Simulation summary

Q: What does MACE-MPA-0 (machine-learned potential) give for MoAs2 (C2/m) (+3% uniaxial strain along [001])?
A: The E_strain is 10.87 meV/atom and the uniaxial tensile stress (negative in compression) is 6.744 GPa.

Task: estimate the PBEsol result for Cs₃H₂F (Immm) (biaxially strained by +1.5% in the (001) plane).
Answer: E_strain 1.072 meV/atom and average in-plane normal stress (+ tensile, − compressive) 0.390 GPa